Simulation summary

- Ca6MgCd3In2 (I4mm): optB86b-vdW (remark: doubtful: it includes the strain energy of another functional's geometry) formation energy per atom -0.39 eV/atom
- CsLi2Bi (Pmmn): DFT-HSE06 formation energy per atom -0.58 eV/atom
- AgAlSnSe4 (I-4, #82): MACE-MPA-0 (machine-learned potential) formation energy per atom -0.52 eV/atom
- InGa2As3 (I-4m2, #119): DFT-HSE06 (remark: doubtful: it includes the strain energy of another functional's geometry) formation energy per atom -0.41 eV/atom
- Li2MgGeS4 (I-4, #82): DFT-HSE06 formation energy per atom -1.14 eV/atom
- RbCdInBr6 (P312, #149): r2SCAN+D3(BJ)-ATM formation energy per atom -1.44 eV/atom
- K2LiOCl (P4/mmm, #123): DFT-r2SCAN formation energy per atom -1.78 eV/atom
- ordered Mg0.5Cd0.25Zn0.25S (P-42m, #111): r2SCAN+D3(BJ)-ATM formation energy per atom -1.31 eV/atom
- PdAg2 (P-3m1, #164): RPA@r2SCAN formation energy per atom -0.04 eV/atom
- Ti2TaMo3 (P3m1, #156): MACE-MPA-0 (machine-learned potential) formation energy per atom -0.12 eV/atom
- SrCaAg2Ni2Si4 (C222): mBEEF formation energy per atom -0.31 eV/atom
- TaZrC2 (P-6, #174): DFT-PBEsol formation energy per atom -0.04 eV/atom
- TlMgInCl6 (P312, #149): vdW-DF2 formation energy per atom -1.60 eV/atom
- MgLaAg2Al (I-4m2): DFT-HSE06 formation energy per atom -0.28 eV/atom
- V2Co3Al (P4/mmm): WC (remark: doubtful: it includes the strain energy of another functional's geometry) formation energy per atom -0.29 eV/atom
- K2AlH5 (P4/mmm): DFT-HSE06 formation energy per atom -0.26 eV/atom
- Nb2Ta (C2/m, #12): DFT-PBEsol (remark: doubtful: it relaxed to a cell whose proportions differ from the given one's by over 8%) formation energy per atom -0.01 eV/atom
- Ga2Te2Se (I4_1md, #109): WC formation energy per atom -0.31 eV/atom
- titanium(IV) nitride (Ti3N4) (C2/m, #12): MACE-MPA-0 (machine-learned potential) formation energy per atom -1.45 eV/atom
- Sc2Fe3Ir (R-3m): DFT (LDA) (remark: doubtful: it includes the strain energy of another functional's geometry) formation energy per atom -0.51 eV/atom
- chalcopyrite BeGeP2: PET-OMAD-S (machine-learned potential) formation energy per atom -0.28 eV/atom
- ordered ZnPbSe0.5S1.5 (Pm, #6): DFT-HSE06 formation energy per atom -0.69 eV/atom
- Cs2BaMgI2Br4 (I4/mmm, #139): DFT-HSE06 (remark: doubtful: it includes the strain energy of another functional's geometry) formation energy per atom -1.91 eV/atom
- MnCo2Ga3 (P4/mmm, #123): PET-OMat-S (machine-learned potential) formation energy per atom -0.22 eV/atom